First-principles data

Calculations on the point defect C_N in rock salt ScN (1/16 substitution) with PBEsol (remark: doubtful) yield a DOS near EF (about ±0.4 eV) of 0.127 states/eV per atom.
Calculations on monoclinic Ta₃NbS₈ (#12) with r²SCAN+rVV10 yield a DOS near EF (about ±0.4 eV) of 0.430 states/eV per atom.
With PBEsol, we obtain for monoclinic HfTiGeSi₃ (#5) a DOS near EF (about ±0.4 eV) of 0.346 states/eV per atom.
Calculations on orthorhombic Fe₈Co₄NiPd₃ (#25) with PBEsol yield a DOS near EF (about ±0.4 eV) of 1.102 states/eV per atom, a spin polarisation in the vicinity of the Fermi level of -37.89 % and a maximum spin magnetic moment on a single atom of 2.715 μB.
With r²SCAN, we obtain for the point defect B_C (next to 3 Ti and 3 Zr) in rhombohedral TiZrCN (#160) (1/8 substitution) a DOS near EF (about ±0.4 eV) of 0.316 states/eV per atom.
Calculations on cubic Mg₃ScAg₄ (#229) with PBE (remark: doubtful: the average over energy may be far from the value at the Fermi level itself, and can even change the other way) yield a DOS near EF (about ±0.4 eV) of 0.599 states/eV per atom.
Calculations on the point defect Si_Ga in tetragonal Ni₂GaAl (#123) (12.5% Si-doped) with PBE yield a DOS near EF (about ±0.4 eV) of 0.424 states/eV per atom.
Calculations on rhombohedral Mg₅Au (#155) with PBE yield a DOS near EF (about ±0.4 eV) of 0.351 states/eV per atom.
With optB86b-vdW, we obtain for the point defect Ir_Ni in B20 NiSi (#198) (1/16 substitution) (remark: doubtful: the average over energy may be far from the value at the Fermi level itself, and can even change the other way) a DOS near EF (about ±0.4 eV) of 0.351 states/eV per atom.
Calculations on monoclinic OsFeSb₃As (#6) with PBEsol yield a DOS near EF (about ±0.4 eV) of 0.440 states/eV per atom.
Calculations on the neutral point defect V_Al in tetragonal RuNiAl₂ (#123) (supercell size: 32 atoms) with PBEsol yield a DOS near EF (about ±0.4 eV) of 0.479 states/eV per atom.
Calculations on a neutral Ni-on-Ti antisite in NiTi2 (Fm-3m) (24-atom cell) with PBEsol yield a DOS near EF (about ±0.4 eV) of 1.420 states/eV per atom.
Calculations on the point defect B_C (site 1 of 3) in rhombohedral Ti₄NbAl₂C₃ (#160) (1/12 substitution) with PBEsol yield a DOS near EF (about ±0.4 eV) of 0.347 states/eV per atom.
Calculations on a neutral Ru-on-Y antisite in YRu2Si2 (I4/mmm) (25-atom cell) with r²SCAN yield a DOS near EF (about ±0.4 eV) of 0.487 states/eV per atom.
With PBE+D3(BJ), we obtain for the point defect Ti_Hf in trigonal HfTaTe₄ (#164) (1/4 substitution) a DOS near EF (about ±0.4 eV) of 0.484 states/eV per atom.
With PBEsol, we obtain for the neutral point defect P_As in tetragonal CaFe₂PAs (#107) (supercell size: 25 atoms) a DOS near EF (about ±0.4 eV) of 0.536 states/eV per atom.
With AM05, we obtain for monoclinic Ti₄IrNi₃Si₄ (#6) a DOS near EF (about ±0.4 eV) of 0.631 states/eV per atom.
Calculations on the point defect P_C (site 5 of 7) in trigonal Sn₂Si₆C₇Ge (#156) (14.3% P-doped) with PBE+D3(BJ) (remark: doubtful) yield a DOS near EF (about ±0.4 eV) of 0.204 states/eV per atom.
With r²SCAN, we obtain for NbSb2 (C2/m) a DOS near EF (about ±0.4 eV) of 0.214 states/eV per atom.
With r²SCAN, we obtain for the point defect H_F in silver subfluoride (Ag₂F) (#164) (11.1% H-doped) a DOS near EF (about ±0.4 eV) of 0.111 states/eV per atom.
With LDA, we obtain for the neutral point defect Si_Ge (site 2 of 2) in trigonal GeSi₂C₂Sn (#156) (supercell size: 36 atoms) a DOS near EF (about ±0.4 eV) of 0.106 states/eV per atom.
Calculations on B2 IrAl with PBE (remark: doubtful) yield a DOS near EF (about ±0.4 eV) of 0.258 states/eV per atom.
Calculations on the point defect Sn_Ta (next to 2 As and 4 P) in orthorhombic Ta₂AsP (#44) (1/18 substitution) with r²SCAN yield a DOS near EF (about ±0.4 eV) of 0.224 states/eV per atom.
Calculations on S substituting for N in TiN (I4/mmm) (under -0.75% of biaxial strain in the (001) plane, 1 in 16) with PBEsol yield a DOS near EF (about ±0.4 eV) of 0.395 states/eV per atom.